| formula | system | method | remark | oxygen-17 quadrupolar coupling C_Q [MHz] |
|---|---|---|---|---|
| amorphous In-Ga-Zn oxide (In:Ga:Zn = 1:3:2) | O atom (bonded to 2 Ga and 2 Zn; 3.01 Å from the defect) at an O vacancy holding one H (charge -1; as H on metal; the missing O was bonded to 2 Ga and 1 Zn; nearest metals Ga at 1.5 Å, Ga at 1.6 Å, Zn at 2.0 Å, Ga at 3.5 Å and Zn at 3.5 Å) | LAK on r2SCAN geometries | such values missed their lab check; a learned potential made the glass; metals trap two of the electrons, and in HSE06 such forms are almost never as stable as charge +1 | -2.23 |
| In-Ga-Zn oxide (amorphous, 2:1:2 metal atomic ratio) | O atom (bonded to 1 In and 3 Zn at 1.96 to 2.10 Å), quenched structure 6, no defects | HSE06 on r2SCAN geometries | such values missed their lab check; a learned potential made the glass | 2.74 |
| In-Ga-Zn oxide (amorphous, 1:2:1 metal atomic ratio) | O atom (bonded to 1 In, 1 Ga and 1 Zn; to 3 Ga without the defect; 2.73 Å from the defect) at interstitial H (charge -1; as H on metal; nearest metals Ga at 1.5 Å, Ga at 2.6 Å, Ga at 2.8 Å, Ga at 3.4 Å and Zn at 3.4 Å) | LAK on r2SCAN geometries | such values missed their lab check; a learned potential made the glass; usually not the lowest form at this charge; includes a lasting rearrangement of the glass | -3.15 |
| In-Zn-O in the amorphous phase (In:Zn at. ratio 1:5) | O atom (bonded to 1 In and 3 Zn; 3.69 Å from the defect) at two interstitial H from a split H2 (charge 0; as one H on metal and a hydroxyl; the metals nearest to either H are Zn at 1.6 Å, Zn at 2.4 Å, Zn at 2.5 Å, In at 2.6 Å and In at 2.7 Å) | LAK on r2SCAN geometries | such values missed their lab check; a learned potential made the glass; includes a lasting rearrangement of the glass | 3.98 |